Calculated properties

Q: What does r²SCAN give for a (221̄)-oriented surface of LiTa₃O₈ in C2/c?
A: The surface energy σ is 1.0 J m⁻².

Task: estimate the r²SCAN+rVV10 result for a (101̄0)-oriented surface of Cd₆InSb₄I₃ in R3.
Answer: surface energy σ 0.4 J m⁻²